DFT (PBE) predicts that RuZrBa2O6 (I4/mmm, #139) (in the Sr2ZrRuO6 lattice) has a net moment of 0.2 μB/atom.

HSEsol predicts that gamma-sodium ferrite has a computed smallest direct gap of 4.570 eV and a largest spin moment on one atom of 3.969 μB. Experimentally, NaFeO2 (β, Pna21) has an ordered moment of 4.2 μB (for Fe, 290 K).

SevenNet-0 (machine-learned potential) predicts that AuFe3La2Si4 (P-4m2, #115) (remark: not the ground state) has a lowest optical phonon at the zone centre (negative if imaginary) of 51.37 cm⁻¹.

r²SCAN+D3(BJ) gives Mo3NbS7Se (Pm, #6) ((001) biaxial strain, ε = -1.5%) a volume of 18 Å³/atom.

DFT (PBE) gives Ti4HfN5 (I4/m, #87) (-2.4% strain applied along the [100] axis) a density of states within about 0.2 eV of the Fermi level of 0.420 states/eV per atom, an energy relative to the unstrained cell of 9.322 meV/atom and a uniaxial stress, positive in tension of -12.62 GPa.

PET-OMat-S (machine-learned potential) predicts that In7AlN8 (P-42m) has a volume of 15 Å³/atom.

PET-MAD-S 1.6 (machine-learned potential) gives NbZrSrKO6 (P4/nmm, #129) ((001) biaxial strain, ε = +2.25%) a volume of 14 Å³/atom.

DFT (PBEsol) predicts that hafnium germanate (R-3m, #166) has an energy of formation of -2.3 eV/atom.

DFT-LDA predicts that Pb2SiN4 (Pm, #6) has a computed band gap of 0.0 eV.

SCAN gives murdochite-type Ni6MnO8 (Fm-3m) (remark: not the ground state) a net moment of 1.0 μB/atom.

DFT (PBEsol) gives tetrataenite (FeNi) (+0.5% strain applied along the [100] axis) a net moment of 1.6 μB/atom. In experiments on unstrained Fe0.5Ni0.5 (alloy, Fm-3m), the saturation moment per atom is 1.56 μB (single crystal, 300 K, disordered, volume magnetization).

DFT-LDA gives MnCdSeTe (Cm, #8) (uniaxial [100] strain of +1.5%, laterally clamped) a largest spin moment on one atom of 4.200 μB.

r2SCAN meta-GGA predicts that mercury telluride (P6_422, #181) (remark: doubtful) has a density of states within about 0.2 eV of the Fermi level of 0.032 states/eV per atom.

AM05 gives rock-salt zirconium nitride (+0.75% strain applied along the [001] axis) a density of states within about 0.2 eV of the Fermi level of 0.330 states/eV per atom, a mean Fermi velocity of 10.24 10⁵ m/s, an energy relative to the unstrained cell of 1.081 meV/atom and a uniaxial stress, positive in tension of 3.892 GPa.

r²SCAN+rVV10 predicts that BiFeO2S (P4mm) (remark: not the ground state) has a largest spin moment on one atom of 3.818 μB.

DFT (PBE) gives VMg4N4 (P-43m, #215) (FM spin arrangement) a net moment of 0.1 μB/atom.